formula; system; method; remark; initial-state Ga 1s binding energy relative to the average for gallium in the defect-free film [eV]; initial-state Ga 1s core-level binding energy shift relative to the same atom in the defect-free structure [eV]
amorphous InGaZnO4 generated with a cooling rate of 270 K/ps; "Ga atom (bonded to 4 O; 2.76 Å from the defect) at interstitial H (charge -1; as a hydroxyl; nearest metals Zn at 2.4 Å, Ga at 2.4 Å, Ga at 2.8 Å, Ga at 3.4 Å and Ga at 3.6 Å)"; DFT (r2SCAN); "not checked against measurements; a learned potential made the glass; metals trap two of the electrons, and in HSE06 such forms are almost never as stable as charge +1; includes a lasting rearrangement of the glass; without the cell's charged background, about 0.2 eV higher per unit of positive charge; with the core hole its sign may differ"; -0.26; -0.08